Simulation summary

[DFT-PBEsol] VMoCo2Si2 [Pmn2_1, No. 31], (001) in-plane biaxial strain of +1.5%: density of states N(E) averaged over approximately EF ± 0.4 eV = 0.760 states/eV per atom, average in-plane normal stress (+ tensile, − compressive) = 6.161 GPa